We ran r2SCAN meta-GGA on the (001) face of PdSe2 in C2/c (outermost layer Se, subsurface Pd) and found that its surface energy γ is 0.80 J/m^2.
When the (110) surface of Ca4ScZn5 in P4/mmm (ending in Ca4ScZn5 over Ca4ScZn5) is calculated with r2SCAN meta-GGA, the surface energy γ is 0.82 J/m^2.
When the (100) face of TiV2C in Cmcm (outermost layer TiV2C, subsurface TiV2C) is calculated with r2SCAN meta-GGA, the surface energy γ is 2.88 J/m^2.
When the (22-1) surface of AgNi(CO3)2 in C2/c (ending in O over O and 2 O) is calculated with r²SCAN+U, the surface energy γ is 0.24 J/m^2.
When the (201) face of Hf3Si2 in P4/mbm (outermost layer Si, subsurface Hf) is calculated with r2SCAN meta-GGA, the surface energy γ is 2.12 J/m^2.
We ran r²SCAN+rVV10 on the (0001) face of InIrSe3 in R-3 (outermost layer half a plane of In, subsurface 3 Se) and found that its surface energy γ is 0.48 J/m^2.
When the (001) face of arsenopyrite-type RuAsS (outermost layer As, subsurface S) is calculated with r2SCAN meta-GGA, the surface energy γ is 1.26 J/m^2.
We ran r2SCAN meta-GGA on the (110) face of Mn2VGe in Fm-3m (outermost layer Mn2VGe, subsurface Mn2VGe) and found that its surface energy γ is 1.49 J/m^2.
When the (11-2) face of BaGaN in C2/m (outermost layer Ga, subsurface Ba2N2) is calculated with r2SCAN meta-GGA, the surface energy γ is 0.55 J/m^2.
We ran r2SCAN meta-GGA on the (103) face of LiUN2 in I41/amd (outermost layer Li, subsurface half a plane of N and N) and found that its surface energy γ is 1.08 J/m^2.
When the (001) surface of La6Ir3Au2 in C2/m (ending in half a plane of Au over 3 La) is calculated with r2SCAN meta-GGA, the surface energy γ is 0.60 J/m^2.
We ran r²SCAN+U on the (10-11) surface of MgCrF6 in R-3 (ending in half a plane of Mg over F) and found that its surface energy γ is 0.56 J/m^2.